DFT results

PoTe (space group P$\bar{3}$m1)
functional: r2SCAN+rVV10
net magnetic moment μ: 0.0 Bohr magnetons per atom

CuAu$_3$Ga$_2$Al$_2$Te$_8$ (space group P$\bar{4}$)
functional: DFT-r2SCAN
net magnetic moment μ: 0.0 Bohr magnetons per atom

Co3(C2O4)(SeO3)2 (space group C2/m)
functional: r2SCAN+U
net magnetic moment μ: 0.0 Bohr magnetons per atom

Ga$_3$GeO$_6$ (space group Cm)
functional: DFT-r2SCAN
net magnetic moment μ: 0.0 Bohr magnetons per atom

Li$_3$AuZnAlAs$_3$ (space group C222$_1$)
functional: DFT-HSE06
net magnetic moment μ: 0.0 Bohr magnetons per atom

Sr$_3$In$_4$Ga$_2$As$_6$ (space group C2/c)
functional: DFT-r2SCAN
net magnetic moment μ: 0.0 Bohr magnetons per atom

Ac2MgIn (space group Fm-3m)
functional: DFT-PBEsol
net magnetic moment μ: 0.0 Bohr magnetons per atom

K$_2$Cu$_2$ThS$_4$ (space group C2/m)
functional: r2SCAN+rVV10
net magnetic moment μ: 0.0 Bohr magnetons per atom

Cu$_3$WSbTe$_3$ (space group R3m)
functional: DFT-r2SCAN
net magnetic moment μ: 0.0 Bohr magnetons per atom

SrOs$_2$Si$_2$ (space group I4/mmm)
functional: DFT-r2SCAN
net magnetic moment μ: 0.0 Bohr magnetons per atom

Cu$_3$VTeS$_3$ (space group R3m)
functional: r2SCAN+rVV10
net magnetic moment μ: 0.0 Bohr magnetons per atom

Sr$_2$Pb (space group Pnma)
functional: DFT-r2SCAN
net magnetic moment μ: 0.0 Bohr magnetons per atom

BaFeN$_3$ (space group Cmcm)
functional: DFT-PBEsol
remark: the magnetic order is undecided
net magnetic moment μ: 0.0 Bohr magnetons per atom

ordered Rb0.25K0.5Na2.25Bi (space group P4/mmm, tetragonal)
functional: r2SCAN+rVV10
net magnetic moment μ: 0.0 Bohr magnetons per atom

AuSiAs (space group R$\bar{3}$)
functional: HSE06+D3
net magnetic moment μ: 0.0 Bohr magnetons per atom

MgBe$_2$S$_3$ (space group Cmc2$_1$)
functional: r2SCAN+rVV10
net magnetic moment μ: 0.0 Bohr magnetons per atom